ordered Cu2Te0.5Se2.5 (space group Pmmn) by r2SCAN meta-GGA → lattice parameter along the a axis 7.692 Å, cell length b 8.288 Å, unit cell dimension c 6.575 Å
Zn5PdPt4 (space group P4/mmm) by r2SCAN meta-GGA → lattice parameter along the a axis 2.859 Å, unit cell dimension c 17.26 Å, ρ_calc 14.29 g/cc, average nearest-neighbour interatomic distance 2.655 Å, shortest interatomic contact 2.643 Å
ordered AlP0.5As0.5 (space group Pca21) by HSE06 hybrid DFT → lattice parameter along the a axis 6.822 Å, cell length b 6.828 Å, unit cell dimension c 6.822 Å, ρ_calc 3.341 g/cc, average nearest-neighbour interatomic distance 2.365 Å, shortest interatomic contact 2.328 Å
GaInLi2S4 (space group I-4), Pb_Ga defect, 1 in 4 by r2SCAN meta-GGA → lattice parameter along the a axis 5.667 Å, unit cell dimension c 10.98 Å, average distance from the dopant site to its 4 nearest neighbors 2.658 Å, per-atom volume change ΔV/V0 3.071 %
BiSr2F2 (space group I4/mmm) by r2SCAN meta-GGA → lattice parameter along the a axis 4.068 Å, unit cell dimension c 14.39 Å
CoFeAs (space group P-62m) by GGA-PBEsol → lattice parameter along the a axis 5.888 Å, unit cell dimension c 3.542 Å
double perovskite InSr2SbO6, Y_Sr defect, 25% Y by r2SCAN meta-GGA → lattice parameter along the a axis 5.683 Å, cell length b 5.862 Å, unit cell dimension c 9.923 Å, average distance from the dopant site to its 8 nearest neighbors 2.485 Å, per-atom volume change ΔV/V0 1.237 %
W12V14Ti (space group I4/mmm) by r2SCAN meta-GGA → lattice parameter along the a axis 9.206 Å, unit cell dimension c 9.245 Å
Ga2BaSe4 (space group Cccm), P_Se defect (site 1 of 2), 1 in 16 by r2SCAN meta-GGA → lattice parameter along the a axis 6.298 Å, cell length b 11.35 Å, unit cell dimension c 11.48 Å, average distance from the dopant site to its 2 nearest neighbors 2.354 Å, per-atom volume change ΔV/V0 -0.391 %
ZnPd2Pt9 (space group P4/mmm) by r2SCAN meta-GGA → lattice parameter along the a axis 3.903 Å, unit cell dimension c 11.84 Å
W5Ta2Ti (space group I4/mmm) by r2SCAN meta-GGA → lattice parameter along the a axis 6.387 Å, unit cell dimension c 6.398 Å
AgIr3La2Sb4 (space group P-4m2), Pt_Ir defect (4-fold site), 1 in 12 by r2SCAN meta-GGA → lattice parameter along the a axis 4.636 Å, unit cell dimension c 10.52 Å, average distance from the dopant site to its 4 nearest neighbors 2.781 Å, per-atom volume change ΔV/V0 0.286 %
Cs4CdZnPb2 (space group C2/m), Al substituting for Zn, 1 in 4 by r2SCAN meta-GGA → lattice parameter along the a axis 8.839 Å, cell length b 12.14 Å, unit cell dimension c 6.943 Å, average distance from the dopant site to its 2 nearest neighbors 2.697 Å, per-atom volume change ΔV/V0 -0.359 %
PuOF (space group P4/nmm), P_O defect, 1 in 8 by GGA-PBEsol → lattice parameter along the a axis 3.981 Å, unit cell dimension c 5.691 Å, average distance from the dopant site to its 4 nearest neighbors 2.485 Å, per-atom volume change ΔV/V0 4.582 %
ordered Sn0.2Ge0.6Si0.2 (space group P1) by GGA-PBEsol → lattice parameter along the a axis 4.097 Å, cell length b 4.097 Å, unit cell dimension c 16.95 Å
ZnKP (space group P-6m2) by HSE06 hybrid DFT → lattice parameter along the a axis 4.082 Å, unit cell dimension c 5.156 Å
Zn7Ru9Sb8 (space group Fm-3m), Mg_Zn defect (8-fold site), 1 in 7 by r2SCAN meta-GGA → lattice parameter along the a axis 11.94 Å, average distance from the dopant site to its 8 nearest neighbors 2.578 Å, per-atom volume change ΔV/V0 0.854 %
TlCaSCl (space group R3m) by r2SCAN+rVV10 → lattice parameter along the a axis 4.047 Å, unit cell dimension c 23.29 Å, ρ_calc 4.704 g/cc, average nearest-neighbour interatomic distance 2.839 Å, mean Cl–neighbor distance (3 nearest neighbors) 2.801 Å
α-AgGaO2 (space group R-3m), Cr substituting for Ga, 1 in 7 by r2SCAN meta-GGA → lattice parameter along the a axis 2.992 Å, unit cell dimension c 18.62 Å, average distance from the dopant site to its 6 nearest neighbors 1.999 Å, per-atom volume change ΔV/V0 0.021 %
Au2Ag3 (space group R-3m) by r2SCAN meta-GGA → lattice parameter along the a axis 2.916 Å, unit cell dimension c 35.37 Å, ρ_calc 13.73 g/cc, average nearest-neighbour interatomic distance 2.888 Å, shortest interatomic contact 2.874 Å
PdTe (space group R3m) by r2SCAN meta-GGA → lattice parameter along the a axis 11.19 Å, unit cell dimension c 3.770 Å
Ti2In (space group I4/mmm), Pb substituting for In, 1 in 9 by r2SCAN meta-GGA → lattice parameter along the a axis 3.358 Å, unit cell dimension c 9.802 Å, average distance from the dopant site to its 14 nearest neighbors 3.101 Å, per-atom volume change ΔV/V0 0.341 %
NiCoRu2 (space group Pmmm) by GGA-PBEsol → lattice parameter along the a axis 2.568 Å, cell length b 3.608 Å, unit cell dimension c 5.124 Å, ρ_calc 11.19 g/cc, average nearest-neighbour interatomic distance 2.550 Å, mean Ru–neighbor distance (12 nearest neighbors) 2.560 Å
Ru2Ir2Co3 (space group Cm) by GGA-PBEsol → lattice parameter along the a axis 4.557 Å, cell length b 2.633 Å, unit cell dimension c 14.70 Å, ρ_calc 14.46 g/cc, average nearest-neighbour interatomic distance 2.540 Å, mean Ir–neighbor distance (12 nearest neighbors) 2.621 Å
beta-InSe, Sc_Se defect, 1 in 16 by r2SCAN+rVV10 → lattice parameter along the a axis 4.009 Å, unit cell dimension c 16.59 Å, average distance from the dopant site to its 3 nearest neighbors 2.839 Å, per-atom volume change ΔV/V0 -2.835 %
delta-WN (space group P-6m2), Rh substituting for W, 1 in 18 by r2SCAN meta-GGA → lattice parameter along the a axis 2.857 Å, unit cell dimension c 2.897 Å, average distance from the dopant site to its 6 nearest neighbors 2.357 Å, per-atom volume change ΔV/V0 0.527 %
PdPt2IrSi4 (space group Pm), Ge_Si defect (site 4 of 4), 6.25% Ge by r2SCAN meta-GGA → lattice parameter along the a axis 5.546 Å, cell length b 3.557 Å, unit cell dimension c 6.029 Å, average distance from the dopant site to its 8 nearest neighbors 2.627 Å, per-atom volume change ΔV/V0 0.585 %
CsO3 (space group P21/c) by GGA-PBEsol → lattice parameter along the a axis 6.878 Å, cell length b 6.011 Å, unit cell dimension c 9.157 Å, ρ_calc 3.757 g/cc, average nearest-neighbour interatomic distance 1.779 Å, conventional-cell β 122.4 °
Ga2NiCo2IrFe2 (space group P-4m2), Ge_Ni defect, 1 in 4 by GGA-PBEsol → lattice parameter along the a axis 4.074 Å, unit cell dimension c 5.822 Å, average distance from the dopant site to its 12 nearest neighbors 2.653 Å, per-atom volume change ΔV/V0 1.734 %
Sn4PtS8Se2 (space group P3m1) by r2SCAN+D3(BJ) → lattice parameter along the a axis 3.669 Å, unit cell dimension c 29.24 Å
LiNiSO4F (space group P-1), Mn substituting for Li, 1 in 4 by r2SCAN meta-GGA → lattice parameter along the a axis 5.179 Å, cell length b 5.493 Å, unit cell dimension c 7.053 Å, average distance from the dopant site to its 4 nearest neighbors 2.139 Å, per-atom volume change ΔV/V0 2.759 %
CdBeMg2S4 (space group R3m), In_Cd defect (site 1 of 2), 1 in 6 by r2SCAN meta-GGA → lattice parameter along the a axis 3.884 Å, unit cell dimension c 78.32 Å, average distance from the dopant site to its 4 nearest neighbors 2.615 Å, per-atom volume change ΔV/V0 0.490 %